Calculated properties

formula  space group  system  method  remark  result
InSbS₄  P2/m  two-dimensional crystal, 1L  LDA  doubtful: it includes the strain energy of another functional's geometry  energy of formation -0.33 eV/atom
V11Cr  Cmmm  (010) surface, 18.8 Å film  HSE06  doubtful: it includes the strain energy of another functional's geometry  surface energy 2.68 J/m2
Mg2CdZn2Se5  R3m  -  HSE06  -  volume 25.6 Å³/atom
NiTi martensite(001) surface  -  4.6 Å thick film  LDA  -  work function 4.03 eV